Simulation summary

Q: What does hybrid DFT (HSE06) give for Zn4OTeS2 (P-42m) (remark: doubtful: it includes the strain energy of another functional's geometry)?
A: The mixing enthalpy with respect to P-43m Zn4OS3 and P-43m Zn4OTe3 is 48.29 meV/atom.